First-principles data

Calculations on a Te substitutional in c-silicon (charge +1, spin 1/2, about Td symmetry, nucleus: Si with 4 Si at 2.36 Å, 4.49 Å from the atom with the most spin, mean of 6 alike) with PBEsol on HSE06 geometries (remark: probably depends on the cell's size; sensitive to the k-mesh) yield a net spin on the atom (in its Voronoi cell) of 0.002 electrons. With r2SCAN on HSE06 geometries, we obtain for P on Si's site next to a vacancy of Si in 4H-SiC (space group P63mc) (4H polytype, charge -2, spin 1/2, on the hexagonal site of Si and the quasi-cubic site of Si, about C1 symmetry, nucleus: C with 3 Si at 1.78 to 1.79 Å, 3.38 Å from the atom with the most spin) a net spin on the atom (in its Voronoi cell) of 0.142 electrons.